We ran rev-vdW-DF2 on SiI3N(CH3)2(ads) on TiSi2(021) (C49 structure, Si termination, a < c < b) (remark: some starts fell apart, so it may be short-lived) and found that its shortest bond from adsorbate I to surface Si is 2.85 Å, its shortest bond from adsorbate I to surface Ti is 2.94 Å, its C-N bond length within the adsorbate is 1.48 Å, its N-Si bond length within the adsorbate is 1.80 Å and its longest Si-I bond length within the adsorbate is 2.68 Å.